Calculated properties

1. NaP (P212121): AMSET without the carriers' screening of phonons (r2SCAN's bands fitted to HSE06's, with spin-orbit coupling) relative contribution of polar optical phonons to hole scattering in the pure crystal at 600 K 98 %, ratio of the maximum p-type power factor along the best axis to the worst-axis power factor at the same carrier concentration (AMSET, 600 K) 2.3, maximum p-type power factor along the best axis at 600 K from AMSET 4.5 μW/(cm K²), σ (p = 10¹⁹ cm⁻³, 600 K, AMSET) 7 S/cm, μh (p = 10¹⁹ cm⁻³, 600 K, AMSET) 4 cm2/V·s
2. ErMn2Ge2 (I4/mmm, tetragonal): r²SCAN density ρ 7.91 g/cm³, energy relative to the most stable decomposition products -39 meV per atom, electronic density of states at the Fermi level N(EF) 0.51 per eV per atom
3. Ta3Nb3Sn2 (R32): r²SCAN mean atomic volume 18.6 Å3/atom
4. Zr3WN6(110) slab (Cmc21, orthorhombic): r²SCAN ionization energy 5.43 eV
5. NaGd4S5 (I4/m), temperature: 300: Boltzmann equation in r2SCAN (remark: without scattering by electrons or spins; metallic, and in good metals electrons carry most of the heat; the lattice part leaves out scattering by electrons, so may be too high) mean phonon thermal conductivity at 300 K calculated with the r2SCAN functional 24.99 W/mK, smallest eigenvalue of the κL tensor at 300 K (r2SCAN-BTE) 21.90 W/mK, κL,max/κL,min at 300 K (r2SCAN, BTE) 1.42
6. huanzalaite (MgWO4), carriers: holes: PBEsol, with the gap widened to HSE06's electronic dielectric constant with a scissor shift to the HSE06 band gap 3.9, ε_static (Eg widened to the HSE06 value) 13.4
7. Y2O2S (P-3m1), temperature: 300: Boltzmann equation in PET-MAD, on a structure that the potential relaxed and DFT didn't MLIP-BTE ⟨κ_lat⟩ at 300 K 13.94 W/mK, largest principal value of the lattice thermal conductivity tensor at 300 K (machine learning interatomic potential, phonon BTE) 15.44 W/mK, κL along the lowest-κ direction at 300 K (MLIP, BTE) 10.94 W/mK, κL anisotropy (max/min) at 300 K from the phonon BTE with an ML potential 1.41, κL,avg (300 K, isotopically pure, BTE, MLIP) 14.00 W/mK, mean relative phonon linewidth at 300 K (BTE, machine-learning potential) 1.20 %
8. Hf2NbSi2 (P4/mbm, tetragonal): r²SCAN heat of formation -0.86 eV/atom
9. SrMnO2I (Cmcm, orthorhombic): r2SCAN+U magnetization M 0.00 μ_B/atom
10. CdZn2Te3 (Imm2, orthorhombic), temperature: 300: r2SCAN+rVV10 c-axis phonon thermal conductivity κph at T = 300 K (Boltzmann transport equation, r²SCAN meta-GGA) 6.76 W/mK
11. ThIr2Ge2(101) slab (P4/nmm, tetragonal): r²SCAN surface energy per unit area 1.54 J/m^2
12. AlOF (Pnma): HSE theoretical minimum vertical gap between the valence and conduction bands 7.83 eV
13. CsCl-type YAu: r2SCAN+rVV10 magnetization M 0.00 μ_B/atom
14. Ac5Pd2O12 (C2/m, monoclinic): r²SCAN mean atomic volume 16.7 Å3/atom
15. CsPtHg3(210) slab (Pm-3m, cubic): r²SCAN work function 2.78 eV
16. CdGaAlS4 (I-4, tetragonal): a model fitted to full electron-phonon transport (PBEsol, on bands fitted to HSE06's) peak directionally averaged thermoelectric power factor for electrons, predicted by a model fit to full matrix elements 3.8 μW/(cm K²)